formula; space group; case; theory; step relaxation energy per period (unrelaxed minus relaxed) [meV]; additional missing neighbours per period along the step compared with the terraces (within 3.25 Å); period along the step edge [Å]; ledge height [Å]
Ir; Fm-3m; step along [1-10] on the (110) surface, unreconstructed, one layer high, from the vicinal (7 7 -1) surface with terraces 13.4 Å wide; GGA-PBEsol; 52; 0.00; 2.71; 1.36